Computed values

[rev-vdW-DF2] Ga₂IBr in C2/m: length of lattice vector a = 8.868 Å, b-axis length = 4.654 Å, unit-cell parameter c = 13.97 Å, mass density = 4.122 g cm⁻³, average nearest-neighbor distance = 2.578 Å, conventional-cell β = 104.5 °